molybdite (molybdenum(VI) oxide), vanadium substitutional on Mo, 12.5% V-doped
functional: r2SCAN+rVV10
remark: doubtful
total magnetic moment per cell: 1 Bohr magnetons
largest atomic spin magnetic moment: 0.718 Bohr magnetons

wolframite-type ScTaO4 [P2/c], Cd substituting for Sc, 1 in 4
functional: HSE
total magnetic moment per cell: 1 Bohr magnetons
largest atomic spin magnetic moment: 0.233 Bohr magnetons

ordered SnS1.5Te0.5 [P3m1, trigonal], Se substitutional on S (site 3 of 6), 1 in every 18 substituted
functional: HSE06+D3(BJ)
ΔE_sub: 0.23 eV

MgB2F8 [C2/m, monoclinic]
functional: HSE12s
calculated band-gap energy: 11.41 eV